First-principles data

compound & system & functional & remark & ⁷¹Ga NMR quadrupolar coupling parameter C_Q [MHz] \\
\hline
a-InGaZnO$_{4}$ (cooling rate 3 K/ps) & Ga atom (bonded to 4 O; 2.62 Å from the defect) at an O vacancy holding one H (charge -1; as H on metal; the missing O was bonded to 2 In and 1 Ga; nearest metals Ga at 1.7 Å, In at 1.8 Å, In at 2.2 Å, Ga at 3.3 Å and Zn at 3.5 Å) & LAK on r²SCAN geometries & such values missed their lab check; a learned potential made the glass; it may ionize in a larger cell; metals trap two of the electrons, and in HSE06 such forms are almost never as stable as charge +1 & -18.2 \\